Si(100)-(2×1):F with F–Si–Si–F dimers, Ru atom (in O2Ru; bonded to 2 O, and to 2 Si of the surface) of reacted RuO4 (split into O2Ru (on Si) and 2 × O (on Si)), adsorbed at an areal density of 0.85/nm² by r2SCAN on r2SCAN+rVV10 geometries (remark: other products may be lower) => Bader effective charge of ruthenium in the ground state 0.43 e
(101)-oriented α-cristobalite SiO₂ with a single-silanol surface concentration of 4.9 × 10¹⁴ cm⁻², Ru atom (in C7H9O3Ru; bonded to 3 C, and to 2 O of the surface) of the adsorbed product of the step O-Ru(EtCp)* + O3 → O-Ru(EtCpO3)* (earlier: Ru(EtCp)(dmpd) binds at O-H and loses dmpd as Hdmpd; dmpd = 2,4-dimethylpentadienyl), adsorbed at an areal density of 0.61/nm² by r2SCAN on r2SCAN+rVV10 geometries (remark: the product may have lower forms) => Bader effective charge of ruthenium in the ground state 0.89 e, Q_Bader of Ru (final state, incl. core-hole charge) 0.75 e, ground-state spin moment on the ruthenium atom 1.81 μB, on-site spin magnetic moment μs of Ru (XPS final state, with core hole) 1.33 μB, extra electrons in the adsorbate's Bader volumes with the core hole relative to the ground state (overestimate of charge transfer) 0.39
bare (0001)-oriented ruthenium surface, surface Ru atom (bonded to 9 Ru, and to Cl of the adsorbate; level with the adsorbate-free surface's top heavy atom; one of 2 alike) beside intact adsorbed SiMeCl3, adsorbed at an areal density of 0.99/nm² by r2SCAN on r2SCAN+rVV10 geometries (remark: at best metastable, as a reacted form is lower) => Bader effective charge of ruthenium in the ground state 0.01 e, Q_Bader of Ru (final state, incl. core-hole charge) -0.25 e
bare cubic TaN(100), distorted, Ru atom (bonded to 4 O, and to N of the surface) of intact adsorbed RuO4, coverage 0.65 per nm² by r2SCAN on r2SCAN+rVV10 geometries (remark: the thin slab distorts; the surface is metastable, as it has a lower form; partly dissociated, with a bond stretched by over 18%; may be in another magnetic state; a bond of the surface opens) => Bader effective charge of ruthenium in the ground state 0.75 e, Q_Bader of Ru (final state, incl. core-hole charge) 0.53 e, extra electrons in the adsorbate's Bader volumes with the core hole relative to the ground state (overestimate of charge transfer) 1.01